First-principles data

## BiSb3Te6 in #8
PET-OMAD-S+D3(BJ) (machine-learned potential) results
volume: 30 Å³/atom

## LuAP in #161
vdW-DF-C09 results
volume: 10 Å³/atom